DFT results

CGePbSn (P3m1, trigonal), +1.5% (0001) biaxial strain by RPBE (remark: doubtful) => density of states within about 0.2 eV of the Fermi level 0.267 states/eV per atom, mean Fermi velocity 3.152 10⁵ m/s
ordered Si0.5Ge0.25Sn0.25 (P3m1, trigonal), -1.5% (0001) biaxial strain by r2SCAN => density of states within about 0.2 eV of the Fermi level 0.211 states/eV per atom, energy relative to the unstrained cell 4.252 meV/atom, mean in-plane stress, positive in tension -1.940 GPa